diffusion of the Si vacancy along the coincidence interface of Si-terminated NiSi2(111) with Si-terminated 3C-SiC(111), matched at 9:13 surface cells, rotated by 13.9°, SiC strained by 2.9% and 2.9%
functional: r2SCAN meta-GGA
remark: this method missed its lab check; an idealized interface
segregation energy referenced to the identical defect in bulk NiSi2 (negative values favor segregation): 0.31 eV